Calculated properties

AuTa (P4/nmm, #129) / BLYP (remark: doubtful: it relaxed to a cell whose proportions differ from the given one's by over 8%) / energy of formation: -0.07 eV/atom
PtTe5 (Cmmm, #65) / optB88-vdW / energy of formation: -0.12 eV/atom
Sc2TeSe (P-6m2, #187) / DFT-PBEsol / energy of formation: -1.43 eV/atom
In4PdNi (P4/mmm, #123) / DFT-r2SCAN / energy of formation: -0.33 eV/atom
WTiP2 (P-3m1, #164) / DFT-PBEsol / energy of formation: -0.87 eV/atom
Pt8MoCrV2 (Fmmm, #69) / r2SCAN+rVV10 (remark: not the ground state; doubtful) / energy of formation: -0.47 eV/atom
LaRu2P2 (I4/mmm) / DFT-HSE06 / energy of formation: -1.25 eV/atom
Sc2SiGe (Amm2) / OFR2 / energy of formation: -0.85 eV/atom
Cd7S4Se3 (Imm2) / r2SCAN+D4 / energy of formation: -0.81 eV/atom
Cu2TiMg (Fm-3m, #225) / DFT-HSE06 / energy of formation: -0.04 eV/atom
Be5Se2Te3 (I-4m2) / TM / energy of formation: -0.48 eV/atom
YScRhNi (F-43m) / DFT-PBEsol / energy of formation: -0.62 eV/atom
mercury tungstate (I41/a, #88) / DFT-PBEsol / energy of formation: -1.53 eV/atom; vs lab value: HgWO4 (C2/c): formation enthalpy = -937 kJ/mol (298 K)
BaCaBiBr (R-3m) / DFT-PBEsol / energy of formation: -1.49 eV/atom
NaGaSe2 (I-42d) / r2SCAN-L / energy of formation: -0.96 eV/atom
ZnCdS2 (Pmn21, #31) / DFT (LDA) / energy of formation: -0.79 eV/atom
ZrW3S7Se (P3m1) / DFT (LDA) / energy of formation: -0.88 eV/atom
Ga2Ag2GeO6 (C2/m, #12) / SCAN / energy of formation: -1.50 eV/atom
TaNbC2 (Pmmn) / DFT-PBEsol / energy of formation: -0.66 eV/atom
Al2NP (P3m1, #156) / rSCAN / energy of formation: -0.85 eV/atom
Sn5SSe3Te (R3m, #160) / DFT-r2SCAN / energy of formation: -0.38 eV/atom
Nb4Si3GeS4 (I-42m) / rev-vdW-DF2 (remark: doubtful: it includes the strain energy of another functional's geometry) / energy of formation: -0.76 eV/atom
GaInB2As4 (Amm2, #38) / DFT (LDA) / energy of formation: 0.12 eV/atom
PbB2SiO6 (R-3, #148) / DFT-r2SCAN / energy of formation: -2.42 eV/atom
ZnAlBTe4 (I-4) / DFT-r2SCAN / energy of formation: -0.25 eV/atom
TaTiW (Imma) / DFT-r2SCAN / energy of formation: -0.01 eV/atom
Ca2SeS2 (C2/m) / DFT-PBEsol / energy of formation: -1.59 eV/atom
InAl2GaAs2PSb (Pm, #6) / PET-OMat-S (machine-learned potential) / energy of formation: -0.29 eV/atom
Sn2HfSiO6 (R3) / rVV10 / energy of formation: -2.40 eV/atom
HgCu2SiSTeSe2 (Cm, #8) / DFT-r2SCAN / energy of formation: -0.33 eV/atom
HgMgTeSe (Cm, #8) / DFT-r2SCAN / energy of formation: -0.74 eV/atom
Ti4Zr4Bi3Sb (Amm2) / DFT (LDA) (remark: doubtful: it includes the strain energy of another functional's geometry) / energy of formation: -0.31 eV/atom